DFT results

With DFT-PBE, we obtain for lutetium orthotantalate (LuTaO4) [Cmmm, No. 65] (in the ScTaO4 lattice) a calculated electronic band gap of 2.85 eV.